| Formula | Space group | System | Theory | Remark | Average electron effective mass [m_e] |
|---|---|---|---|---|---|
| K2TaNbO6 (potassium tantalum niobium oxide) | P4mm | +2% biaxial strain in the (001) plane | DFT (r2SCAN) | doubtful | 0.44 |
| GeO8Si2Sn | P3 | at 4 GPa | optB88-vdW | - | 0.71 |
| Pb2AlTaO6 (lead aluminum tantalum oxide) | P4/mmm | +4.5% shear strain between [001] and [110] | DFT-PBE | - | 0.42 |
| Pb6S5Se | C2/m | - | GLLB-SC | doubtful | 0.19 |
| MgZnO2 | Cm | - | DFT-PBE | - | 0.26 |
| MgZn4O5 (magnesium zinc oxide) | R3m | -1% biaxial strain in the (10-10) plane | DFT-PBEsol | - | 0.17 |
| Cd4SeTe3 | Pmm2 | -4.5% biaxial strain in the (100) plane | DFT-PBEsol | - | 0.06 |
| C2GeSn | Cm | +0.5% biaxial strain in the (001) plane | DFT-PBEsol | - | 0.19 |